Simulation summary

r2SCAN+U gives Cs2Pu2Cl7 (space group Cmmm) an ωp of 0.29 eV, an rms band velocity at the Fermi level of 0.36 ×10⁵ m/s, a resistivity–mean free path product (ρλ) of 239 ×10⁻¹⁶ Ω m², a ħω_p,min of 0.04 eV, a largest intraband plasma frequency of 0.45 eV and a ρ0λ along the best axis of 109 ×10⁻¹⁶ Ω m².